At the DFT (PBEsol) level, ordered W0.5Mo0.5Ge0.5Si1.5 (space group Pm) shows a volume of 14 Å³/atom.